Simulation summary

DFT-r2SCAN gives tetragonal FeGe2Hf (P4/nmm) a mean Bader basin volume (Hf) of 14.0 Å³, a mean Bader basin volume (Fe) of 12.6 Å³ and a mean Bader basin volume (Ge) of 19.2 Å³. r2SCAN+rVV10 gives orthorhombic Br2Yb (Pbca) a mean Bader basin volume (Yb) of 17.2 Å³ and a mean Bader basin volume (Br) of 34.3 Å³. DFT-r2SCAN predicts that hexagonal Ge3LaPt6Si (P-6m2) has a mean Bader basin volume (La) of 19.6 Å³, a mean Bader basin volume (Pt) of 19.0 Å³, a mean Bader basin volume (Ge) of 13.5 Å³ and a mean Bader basin volume (Si) of 9.3 Å³. r2SCAN+rVV10 gives monoclinic AsBa3Pt (P2_1/c) a mean Bader basin volume (Ba) of 31.2 Å³, a mean Bader basin volume (Pt) of 40.0 Å³ and a mean Bader basin volume (As) of 43.4 Å³.